Computed values

rev-vdW-DF2+U predicts that orthorhombic ordered Hf0.75Ti0.25O2 (Pmm2) (remark: doubtful: it includes the strain energy of another functional's geometry) has an energy relative to the Immm order of 1.850 meV/atom.